crystal, symmetry, case, functional, remark, result
gaseous AlCl2(SMe), -, -, PBE0-D3(BJ), -, dipole moment 2.06 D; HOMO energy -7.60 eV; calculated HOMO-LUMO gap 6.43 eV; zero-point energy 112.1 kJ/mol; standard entropy at 298 K 376 J/(mol K); harmonic wavenumber of the strongest infrared band 610 cm-1
excess nitrogen atom in a-Ti37Al27C36, -, "in one cell, at the highest saddle of the easiest endless path, with nearby atoms Al 1.81, Al 1.89, Ti 1.89 Å away, without zero-point energy", PBEsol on rescaled r²SCAN geometries, not checked against measurements; for H in metallic glasses such barriers are mostly above the measured ones; a learned potential made the glass, "activation energy of permeation (per atom, from N2 gas) -0.62 eV; activation energy of diffusion 1.84 eV"
bare (100) face of TiN, -, "reaction Hthd → C11H19O2* + H* (by C-H scission, with the H going to the surface's N; Hthd = 2,2,6,6-tetramethyl-3,5-heptanedione (enol)), 1.78 nm² surface unit cell", r²SCAN+rVV10, -, H-N distance at the transition state (a bond that the reaction forms) 1.16 Å; C-H distance at the transition state (a bond that the reaction breaks) 1.64 Å; lower bound on the transition state's imaginary frequency 552 cm-1
"hydroxylated monoclinic ZrO2(-111), with 4.5 bridging OH per nm²", -, "H2O adsorbed on a full inhibitor layer of acetylacetone (enol) (bound by Hacac + OH* → C5H7O2* + H2O; 3.0 per nm²), 1.33 nm² cell, gas at 10 Pa", transition-state theory on r²SCAN+rVV10, this method missed its lab check on layers' densities and losses, "log10 of the equilibrium fractional coverage by the intact molecule, ignoring reactions (250 °C) -4.6"
the reaction Rh(Me-amd)* + H* → Rh* + HMe-amd* on Al/Rh-terminated RhAl(110), -, "HMe-amd: N,N'-dimethylacetamidine, Me-amd: N,N'-dimethylacetamidinate", RPBE//rev-vdW-DF2, "the saddle is only one stage's, and another may be higher; a lower path, on which other bonds change too, may exist; DFT didn't follow the whole path", activation barrier from the separately adsorbed reactants 1.22 eV
reaction MoO2(acac)2(g) + 7/4 BH3(g) → Mo(s) + 7/4 BH2OC(CH3)(CHC(CH3)(O))(g) + 5/4 CO2(g) + 7/4 H2(g), -, acac: acetylacetonate, RPBE//rev-vdW-DF2, "this method missed its lab check, putting depositions too far uphill", electronic reaction energy -1.61 eV; reaction free energy with each gas at 1 bar (200 °C) -2.88 eV; reaction free energy with each gas at 1 bar (300 °C) -3.12 eV; reaction free energy with each gas at 1 bar (400 °C) -3.35 eV
La4B2CI5, "C2/m, No. 12", "r2SCAN-relaxed structure, b < c < a", r²SCAN + SOC + Boltzmann transport with a constant mean free path, "the same calculation in r2SCAN missed its lab check; without dispersion, so weakly bound layers or chains may lie too far apart; a component's sign depends on the scattering that is assumed; so anisotropic that a polycrystal's value can lie far from the mean; numerically unsure, as it hardly conducts in one direction", ordinary weak-field Hall coefficient at 295 K (negative if electron-like) (averaged over directions) -286 ×10⁻¹⁰ m³/C
clean monoclinic ZrO2(-111) surface, -, "reaction Zr(HCOO)* + HCOOH(g) → Zr(HCOO)2* + H* (on O) at a top Zr atom (originally bonded to 6 O), surface unit cell of 1.33 nm²", r²SCAN+rVV10, not checked against measurements; a state may be metastable, reaction energy of the ligand's uptake -2.01 eV
bare AlN(10-10), -, -, HSE06+D3(BJ)//r²SCAN+rVV10, "a thin slab's edges, which may be those of its other face", valence band maximum relative to the vacuum level -6.30 eV; conduction band minimum relative to the vacuum level -2.43 eV
tetragonal (P42/nmc) Hf0.5Zr0.5O2 with S on 6.25% of the anion sites, -, "fully relaxed, single Hf16Zr16O60S4 SQS", r²SCAN+rVV10, "not checked against measurements; the tetragonal cell is distorted, and is tetragonal only on average", Hill bulk modulus 181 GPa; Hill shear modulus 61 GPa
borophosphosilicate glass with three B and two P to 14 Si (modelled as Si28B6P4O75), -, "one HCl molecule, at one cell's bottleneck, in a ring of 8 Si, 2 B, 1 P and 11 O atoms, centred 1.31 Å from the nearest atom of the undisturbed glass, closest contact H to O 2.19 Å", r²SCAN+rVV10, "not checked against measurements; the glass is a bond-switching model; for the intact gas, which may also react with the glass", "barrier to permeation (highest point of the easiest path through the glass, relative to the free gas) 1.25 eV; barrier to diffusion (highest point of the easiest path through the glass, relative to the lowest site) 1.71 eV; zero-point correction to the barrier to permeation 0.07 eV"
AlHCl* dissociation to AlCl* + H* at the (111) surface of nickel, -, -, harmonic transition-state theory on rev-vdW-DF2, this method missed its lab check on barriers; the saddle is mainly another motion than the bond's breaking, "log10 of the forward rate constant in s⁻¹ (200 °C) 10.5; log10 of the forward rate constant in s⁻¹ (300 °C) 10.9; log10 of the forward rate constant in s⁻¹ (400 °C) 11.2; log10 of the backward rate constant in s⁻¹ (300 °C, per site at unit coverages) 3.4"
beta-silicon nitride, -, "point defect Ag(i), spin state with total moment 0 μB for defect charge +1 and 1 μB for defect charge 0", HSE, "from an extrapolated curve; such barriers missed their lab check, and real ones can be far lower", classical capture barrier from the configuration-coordinate curves (electron capture at charge +1) 0.07 eV
N on O's site in amorphous In-Zn oxide (In:Zn = 1:3), -, "at an O site originally bonded to Zn at 1.95 Å, Zn at 2.00 Å, Zn at 2.03 Å, In at 2.05 Å", DD-PBE0, "a learned potential made the glass; not checked against measurements, and a related check on crystals missed; one site in one model", "reaction energy of filling the O vacancy (negative if favourable) (from ½N2, charge 0 when empty and -1 when filled, Fermi level at the conduction band minimum) 0.47 eV; reaction energy of filling the O vacancy (negative if favourable) (from ½N2, charge +2 when empty and -1 when filled, Fermi level at the conduction band minimum) -0.59 eV"
"InGaZnO4 (amorphous, quench rate = 3 K/ps)", -, "O atom (bonded to 4 In; 3.68 Å from the defect) at interstitial H (charge -1; as H on metal; nearest metals Zn at 1.6 Å, Zn at 1.7 Å, Ga at 2.7 Å, In at 2.9 Å and In at 3.3 Å)", r²SCAN, "not checked against measurements; a learned potential made the glass; usually not the lowest form at this charge; without the cell's charged background, about 0.2 eV higher per unit of positive charge; with the core hole its sign may differ", initial-state O 1s binding-energy shift (relative to its element's mean in the defect-free film) -0.04 eV; initial-state O 1s binding-energy shift (relative to the same atom without the defect) -0.06 eV
clean Ru(0001), -, "reaction [C5H14NSi]* + RuCp2 → C5H5* + [C5H14NSi]Ru(C5H5)* (RuCp2 = bis(cyclopentadienyl)ruthenium) at a full inhibitor layer of (dimethylamino)trimethylsilane (bound by SiMe3(NMe2) → SiC5H14N* + ½ H2; 1.9 per nm²), at a gas pressure of 10 Pa, in a 1.57 nm² simulation cell", transition-state theory on optB88-vdW//r²SCAN+rVV10, "not checked against measurements; from a constrained structure, not a true saddle; with estimated vibrations", log10 of the rate constant of the reaction from the adsorbed state in s⁻¹ (250 °C) -16.2
sinoite (disilicon dinitride oxide), -, "point defect V(N), charge -2, spin 1/2, about C1 symmetry, nucleus: Si with 1 O at 1.69 Å, 2 N at 1.77 to 1.80 Å and 1 Si at 2.37 Å, 2.37 Å from the atom with the most spin", HSE, the isotropic part lacks core polarization, isotropic ²⁹Si hyperfine coupling a -72.0 MHz; axial ²⁹Si hyperfine coupling b (A∥ = a + 2b) -13.4 MHz
a-Al2O3 with an OH site density of 7.2 sites/nm², -, "reaction O-H* + Hf(NMe2)4 → O-Hf(NMe2)3* + HNMe2 (Hf(NMe2)4 = tetrakis(dimethylamido)hafnium) at a full inhibitor layer of acetic acid (bound by AcOH + OH* → C2H3O2* + H2O; 5.4 per nm²), at a gas pressure of 10 Pa, in a 1.11 nm² simulation cell", transition-state theory on ωB97M-V//r²SCAN+rVV10, "not checked against measurements; a surface atom is drawn up, over an unknown barrier; one patch of a glass that a learned potential made; the reference layer relaxed to a lower form; the slab has a lower form; with estimated vibrations", "log10 of the net rate per site in s⁻¹, ignoring competing reactions (150 °C) -18.9; log10 of the net rate per site in s⁻¹, ignoring competing reactions (250 °C) -16.3; log10 of the net rate per site in s⁻¹, ignoring competing reactions (350 °C) -14.5"
"TiN(111) with a monolayer of O occupying the next N sites and an H:O ratio of 1:3 in that layer, versus amorphous SiO2 with 4.1 OH per nm²", -, "initial uptake of tricarbonyl(trimethylenemethane)ruthenium after the inhibitor trimethoxy(propyl)silane (100 Pa; a layer with a one-molecule gap in each cell wherever it stays), p_precursor = 10 Pa", transition-state theory on rev-vdW-DF2//r²SCAN+rVV10 (no better than guessing on published processes), "this method missed its lab check on sticking probabilities; first steps on ideal surfaces, not a film's selectivity; one patch of a glass that a learned potential made; the limits are for a further step that takes 1 s or no time; the reference surface relaxed to a lower form; the slab has a lower form; this approach missed its lab check on selectivity; uptake on oxidised TiN is rough", lower limit of log10 of the uptake rate on oxidised TiN over that on SiO2 (250 °C) -6.4; lower limit of log10 of the uptake rate on oxidised TiN over that on SiO2 (350 °C) -7.0; upper limit of log10 of the uptake rate on oxidised TiN over that on SiO2 (250 °C) -4.0; upper limit of log10 of the uptake rate on oxidised TiN over that on SiO2 (350 °C) -0.8
gaseous Cu(hfac)2(SMe2), -, hfac: hexafluoroacetylacetonato, PBE0-D3(BJ), -, Cu-O distance (centre to ligand) 1.937 Å; Cu-S distance (centre to ligand) 2.649 Å; intrinsic atomic orbital charge on the central Cu 1.30 e; Bader charge on the central Cu 1.26 e
WC, P-6m2, "H migration by the interstitial mechanism, no tunneling, direction unspecified", r²SCAN + harmonic transition-state theory, not checked against measurements, ratio of deuterium's diffusivity to hydrogen's (100 °C) 0.32; ratio of deuterium's diffusivity to hydrogen's (400 °C) 0.51; ratio of deuterium's diffusivity to hydrogen's (800 °C) 0.61
gaseous NCl, -, name: nitrogen monochloride, PBE0-D3(BJ)//ωB97X-D3(BJ), not checked against measurements; the ion is at best metastable, adiabatic electron affinity 0.57 eV; anion vertical detachment energy 0.77 eV
otherwise H-terminated Si(001)-(2×1), -, "reaction GeH3* + H* → GeH2* + H2(g) (elimination from an adsorbed fragment; the group's H leaves with the other site's H) at neighbouring atoms of two dimers in one row (Si-GeH3 and Si-H), surface cell area 2.36 nm²", HSE06-D3(BJ)//r²SCAN+rVV10, not checked against measurements, "reaction energy (to the separated products) 1.16 eV; reaction energy (to the adsorbed products, before desorption) 1.08 eV; desorption energy of the gaseous product 0.08 eV"
Si(100)-(2×1) surface with two H per dimer (one on each atom) versus an amorphous SiO2 surface with 4.1 OH sites per nm², -, "initial uptake of HfCl4 after the inhibitor butylphosphonic acid (100 Pa; a layer with a one-molecule gap in each cell wherever it stays), p_precursor = 10 Pa", transition-state theory on rev-vdW-DF2//r²SCAN+rVV10 (no better than guessing on published processes), "this method missed its lab check on sticking probabilities; first steps on ideal surfaces, not a film's selectivity; one patch of a glass that a learned potential made; the limits are for a further step that takes 1 s or no time; the slab has a lower form; this approach missed its lab check on selectivity; uptake on SiO2 may be too high", lower limit of log10 of the uptake rate on H-terminated Si over that on SiO2 (150 °C) -19.8; lower limit of log10 of the uptake rate on H-terminated Si over that on SiO2 (250 °C) -16.8; lower limit of log10 of the uptake rate on H-terminated Si over that on SiO2 (350 °C) -14.8; upper limit of log10 of the uptake rate on H-terminated Si over that on SiO2 (150 °C) -13.5; upper limit of log10 of the uptake rate on H-terminated Si over that on SiO2 (250 °C) -11.7; upper limit of log10 of the uptake rate on H-terminated Si over that on SiO2 (350 °C) -10.5